First-principles data

formula  system  theory  remark  result
amorphous oxide with a metal composition of In:Ga:Zn = 1:3:6  O atom (bonded to 4 Zn; 3.94 Å from the defect) at an O vacancy (charge +2; the missing O was bonded to 1 Ga and 3 Zn; nearest metals Zn at 2.2 Å, Ga at 2.3 Å, Zn at 2.5 Å, Zn at 2.6 Å and Ga at 3.1 Å)  DFT (r2SCAN)  such values missed their lab check; a learned potential made the glass; includes a lasting rearrangement of the glass; the sign means little, as η is near 1  NQCC C_Q for ¹⁷O 1.67 MHz; electric field gradient asymmetry parameter 0.95
amorphous oxide with a metal composition of In:Ga:Zn = 3:1:2  O atom (bonded to 3 In and 1 Ga; 3.83 Å from the defect) at an O vacancy holding two H (charge 0; as two H on metals; the missing O was bonded to 1 In and 2 Zn; nearest metals Zn at 2.0 Å, In at 2.0 Å, Zn at 2.3 Å, In at 3.2 Å and Ga at 3.5 Å)  HSE06 on r2SCAN geometries  such values missed their lab check; a learned potential made the glass; the sign means little, as η is near 1  NQCC C_Q for ¹⁷O -2.92 MHz
glassy InGaZnO4  O atom (bonded to 2 Ga and 1 Zn; 2.73 Å from the defect) at an O vacancy with one H 2.6 Å away (charge -1; as H on metal; the missing O was bonded to 1 In, 1 Ga and 1 Zn; the metals nearest to the vacant site are In at 1.5 Å, Ga at 1.6 Å, Ga at 2.6 Å, Ga at 3.5 Å and Ga at 3.6 Å)  DFT (r2SCAN)  such values missed their lab check; a learned potential made the glass; the structure isn't a minimum in HSE06; metals trap two of the electrons, and in HSE06 such forms are almost never as stable as charge +1  NQCC C_Q for ¹⁷O 4.13 MHz; electric field gradient asymmetry parameter 0.42
amorphous oxide with a metal composition of In:Ga:Zn = 2:3:1  O atom (bonded to 3 In and 1 Zn at 2.06 to 2.33 Å), defect-free, melt-quenched sample 4  r2SCAN with semicore states  such values missed their lab check; a learned potential made the glass  NQCC C_Q for ¹⁷O 2.62 MHz
amorphous In-Ga-Zn oxide (In:Ga:Zn = 2:1:1)  O atom (bonded to 1 In, 2 Ga and 1 Zn; 2.12 Å from the defect) at interstitial H (charge +1; as a hydroxyl; nearest metals In at 2.5 Å, In at 2.5 Å, Ga at 2.5 Å, Ga at 2.5 Å and In at 2.9 Å)  DFT (r2SCAN)  such values missed their lab check; a learned potential made the glass  NQCC C_Q for ¹⁷O 2.60 MHz; electric field gradient asymmetry parameter 0.54
amorphous oxide with a metal composition of In:Ga:Zn = 5:1:6  O atom (bonded to 3 In and 1 Zn; 2.82 Å from the defect) at interstitial H (charge -1; as a hydroxyl; nearest metals Zn at 2.6 Å, In at 2.7 Å, Ga at 2.8 Å, In at 2.9 Å and In at 2.9 Å)  LAK on r2SCAN geometries  such values missed their lab check; a learned potential made the glass; it may ionize in a larger cell; metals trap two of the electrons, and in HSE06 such forms are almost never as stable as charge +1  NQCC C_Q for ¹⁷O 1.30 MHz
amorphous gallium-zinc oxide (1:2 Ga:Zn)  O atom (bonded to 1 Ga and 2 Zn; 2.79 Å from the defect) at an O vacancy (charge +2; the missing O was bonded to 1 Ga and 3 Zn; nearest metals Zn at 2.1 Å, Ga at 2.3 Å, Zn at 2.5 Å, Zn at 2.7 Å and Zn at 2.9 Å)  DFT (r2SCAN)  such values missed their lab check; a learned potential made the glass; includes a lasting rearrangement of the glass  NQCC C_Q for ¹⁷O 5.02 MHz; electric field gradient asymmetry parameter 0.74
amorphous In-Ga-Zn oxide (In:Ga:Zn = 4:1:1)  O atom (bonded to 2 In and 1 Ga; 2.48 Å from the defect) at an O vacancy (charge +2; the missing O was bonded to 2 In and 1 Ga; nearest metals Ga at 2.2 Å, In at 2.3 Å, In at 2.4 Å, Zn at 3.0 Å and In at 3.0 Å)  DFT (r2SCAN)  such values missed their lab check; a learned potential made the glass; includes a lasting rearrangement of the glass  NQCC C_Q for ¹⁷O 4.95 MHz; electric field gradient asymmetry parameter 0.39
amorphous In-Ga oxide (In:Ga = 3:1)  O atom (bonded to 4 In; 2.60 Å from the defect) at interstitial H (charge -1; as H on metal; nearest metals In at 1.9 Å, In at 1.9 Å, In at 2.4 Å, In at 3.1 Å and In at 3.2 Å)  DFT (r2SCAN)  such values missed their lab check; a learned potential made the glass; usually not the lowest form at this charge  NQCC C_Q for ¹⁷O -2.44 MHz; electric field gradient asymmetry parameter 0.37
amorphous oxide with a metal composition of In:Ga:Zn = 2:1:2  O atom (bonded to 2 Ga and 1 Zn; 2.75 Å from the defect) at an O vacancy holding one H (charge +1; as H on metal; the missing O was bonded to 1 In, 1 Ga and 1 Zn; nearest metals Ga at 1.7 Å, In at 2.3 Å, Zn at 2.4 Å, In at 3.3 Å and Zn at 3.3 Å)  HSE06 on r2SCAN geometries  such values missed their lab check; a learned potential made the glass  NQCC C_Q for ¹⁷O 4.88 MHz
amorphous gallium-zinc oxide (5:1 Ga:Zn)  O atom (bonded to 3 Ga at 1.84 to 2.03 Å) (the higher in coupling of 2 such), defect-free, melt-quenched sample 4  r2SCAN with semicore states  such values missed their lab check; a learned potential made the glass  NQCC C_Q for ¹⁷O 5.46 MHz
amorphous gallium-zinc oxide (1:1 Ga:Zn)  O atom (neighbours Ga at 1.81 Å (which has 4 O), Ga at 1.81 Å (4 O), Zn at 2.07 Å (4 O); 3.29 Å from the defect) at an O vacancy (charge +2; the missing O was bonded to 2 Ga and 1 Zn; nearest metals Ga at 1.6 Å, Ga at 2.0 Å, Zn at 2.0 Å, Zn at 3.0 Å and Zn at 3.4 Å)  HSE06 on r2SCAN geometries  such values missed their lab check; a learned potential made the glass; includes a lasting rearrangement of the glass  NQCC C_Q for ¹⁷O -5.23 MHz; electric field gradient asymmetry parameter 0.81